rev-vdW-DF2 run on HF on N-precovered Ru(0001) (5.9 N/nm²), A = 1.02 nm² finished: length of the F–H bond in the adsorbed state = 0.96 Å
rev-vdW-DF2 run on HF on the silicon-terminated IrSi(011) surface, Miller index referred to axes b < a < c finished: length of the F–H bond in the adsorbed state = 0.95 Å
rev-vdW-DF2 run on HF adsorbate on NiSi₂(111), Si-terminated finished: length of the F–H bond in the adsorbed state = 0.95 Å